First-principles data

Calculations on Zr2Cu6P5 (#166) with PET-MAD corrected by r2SCAN yield a ΔH_fus per unit cold-crystal volume of 2.30 kJ/cm³.

With PET-MAD corrected by r2SCAN, we obtain for Cu3Be2Zn (#123) a ΔH_fus per unit cold-crystal volume of 1.93 kJ/cm³.